Calculated properties

| formula | case | functional | remark | 298 K enthalpy referenced to the isolated reactants [kJ/mol] |
|---|---|---|---|---|
| encounter complex in the gas-phase protolytic reaction of WBr₃F₂ with HF yielding WBr₂F₃ and HBr | multiplicity: doublet | PW6B95-D3(BJ)//ωB97X-D3(BJ) | not checked against measurements; strong spin-orbit coupling is left out | -42.9 |